Q: What does PBEsol give for Lu4ScCd5 in P4/mmm?
A: The volume per atom is 23 Å³/atom.